First-principles data

Formula & Space group & Theory & Mean atomic volume [Å³ per atom] \\
\hline
monoclinic NaCaYMoO6 & P21 & DFT (r2SCAN) & 12.7 \\